Calculated properties

Calculations on Pb$_{\mathrm{Ga}}$ (4-fold site) in Sr$_2$Ni$_4$Ga$_3$Sn [C222] (substituted fraction x = 1/9) with optB86b-vdW yield a density of states within about 0.4 eV of the Fermi level of 0.576 states/eV per atom. With r2SCAN+SOC, we obtain for Pd$_3$Cu$_3$Sn$_2$ [Pmm2] a density of states within about 0.4 eV of the Fermi level of 0.346 states/eV per atom. Calculations on neutral H$_{\mathrm{i}}$ in HfTi$_4$Se$_8$Te$_2$ [P$\bar{3}$m1] (supercell size: 45 atoms) with r2SCAN+SOC yield a density of states within about 0.4 eV of the Fermi level of 0.389 states/eV per atom. Calculations on Zr2Ti3Al [P-62c] with LDA yield a density of states within about 0.4 eV of the Fermi level of 1.277 states/eV per atom. Calculations on Ga substituting for Al (site 4 of 7) in WAl4 [Cm] (1 in 24) with PBEsol yield a density of states within about 0.4 eV of the Fermi level of 0.334 states/eV per atom. With r2SCAN, we obtain for W$_3$Rh$_5$ [Amm2] a density of states within about 0.4 eV of the Fermi level of 0.724 states/eV per atom. Calculations on NbMo$_3$Se$_4$Te$_4$ [P3m1] with LDA yield a density of states within about 0.4 eV of the Fermi level of 0.353 states/eV per atom. Calculations on LaAuZnAs2 [P3m1] with r2SCAN+SOC yield a density of states within about 0.4 eV of the Fermi level of 0.083 states/eV per atom. Calculations on Lu$_{\mathrm{Sr}}$ in Sr$_2$Cu$_3$O$_5$ [Cmmm] (substituted fraction x = 1/8) with PBEsol yield a density of states within about 0.4 eV of the Fermi level of 0.256 states/eV per atom. Calculations on Mn$_5$PtC$_2$ [Immm] with AM05 yield a density of states within about 0.4 eV of the Fermi level of 1.112 states/eV per atom, a spin polarisation near the Fermi level of 9.73 % and a largest spin moment on one atom of 2.162 μB. Calculations on neutral Va$_{\mathrm{Ir}}$ (site 1 of 3) in La$_4$Ir$_3$Cu [Pmm2] (supercell size: 32 atoms) with HSE06 yield a density of states within about 0.4 eV of the Fermi level of 0.524 states/eV per atom. Calculations on neutral N$_{\mathrm{i}}$ in MnPt$_7$Ge$_2$Bi$_2$ [I4/mmm] (supercell size: 24 atoms) with PBEsol yield a density of states within about 0.4 eV of the Fermi level of 0.474 states/eV per atom, a spin polarisation near the Fermi level of 18.01 %, a net spin moment of the cell of 7.812 μB and a largest spin moment on one atom of 3.729 μB.